DFT results

## Cs$_{4}$MgAs$_{2}$ (R$\bar{3}$m, no. 166)
MN15-L results
remark: doubtful: the gap is so narrow that the bands may be crossed or inverted
calculated VBM–CBM gap: 0.1 eV

## Hf$_{3}$Ge$_{2}$(101) surface (P4/mbm, no. 127), t$_{film}$ = 6.5 Å
r2SCAN results
⟨d$_{NN}$⟩: 2.683 Å
separation of the film's two opposite outermost atomic planes: 5.663 Å
closest atom–atom distance: 2.559 Å

## In5AlN2As4 (P3m1), neutral N vacancy (4-fold site), 36-atom cell, from the pure elements
HSE06 results
remark: doubtful: it includes the strain energy of another functional's geometry
formation enthalpy: -0.4 eV

## In$_{4}$AlP$_{3}$Sb$_{2}$ (I$\bar{4}$m2, no. 119), substitutional Ga impurity at the In site (next to 4 P), 1-in-12 replacement
DD-RSH-CAM results
calculated largest gap near E$_{F}$: 0.849 eV
calculated energy gap between occupied and unoccupied states: 0.849 eV

## RhPd$_{12}$Ag$_{3}$ (P4/mmm, no. 123), neutral vacant Ag site (site 1 of 2), periodic cell with 32 atoms
TASK results
electronic density of states near the Fermi level (within about 0.4 eV): 0.953 states/eV per atom
spin polarisation near the Fermi level: -32.98 %
total spin moment per cell: 9.613 Bohr magnetons
largest single-site spin moment (m$_{max}$): 1.424 Bohr magnetons

## SrPt$_{2}$O$_{6}$ (P$\bar{3}$1m, no. 162), neutral native Pt interstitial, 27-atom cell, chemical potentials of the pure elements
LDA results
remark: doubtful: it includes the strain energy of another functional's geometry
formation enthalpy: -1.7 eV

## AgCu$_{6}$In (P$\bar{6}$m2, no. 187), neutral C interstitial, 24-atom cell, chemical potentials of the pure elements
HSE06 results
remark: doubtful: it includes the strain energy of another functional's geometry
formation enthalpy: 3.7 eV

## Ti$_{2}$InN (R3m, no. 160), neutral H interstitial, periodic cell with 28 atoms
LDA results
electronic density of states near the Fermi level (within about 0.4 eV): 0.512 states/eV per atom

## TiV$_{5}$Sn$_{2}$ (P$\bar{4}$m2, no. 115), substitutional Ta impurity at the Ti site, 1-in-4 replacement
rMS-RPBEl results
remark: doubtful: it includes the strain energy of another functional's geometry
energy of substitution: 0.2 eV

## RbMnSe2 (I-4m2), (100) surface, 7.9 Å film
PBEsol results
net magnetization: 1.0 Bohr magnetons per atom

## Ga4NP2Sb (P3m1), (11-20) surface, 5.7 Å film
r²SCAN+D3(BJ)-ATM results
calculated lowest direct band-gap energy E$_{dir}$: 0.983 eV

## TiSi$_{3}$O$_{8}$ (C2, no. 5), neutral vacant Si site (site 1 of 2), periodic cell with 24 atoms
PBEsol+SOC results
total spin moment per cell: 1.999 Bohr magnetons
largest single-site spin moment (m$_{max}$): 0.666 Bohr magnetons
largest orbital moment magnitude on any atom: 0.003 Bohr magnetons